| crystal | space group | case | functional | remark | result |
|---|---|---|---|---|---|
| Al₅InCaBa₄ | P-6m2, No. 187 | silicon replacing aluminum (Si_Al) (4-fold site), 1 out of 20 | DFT-PBEsol | - | substitution energy -0.26 eV |
| CsIBr₂ | R-3m, No. 166 | (10-10) surface plane, 3.7-Å-thick slab | DFT-HSE06 | doubtful: a label or description may not fit the structure that was computed | height difference between the highest and lowest nuclei in the film 6.532 angstrom |
| MgZn2P2 | P-3m1 | - | WC | - | calculated lowest direct bandgap 1.133 eV |
| InTa₃ | - | (110)-oriented film, ca. 7 Å thick | DFT (LDA) | - | workfunction 4.98 eV |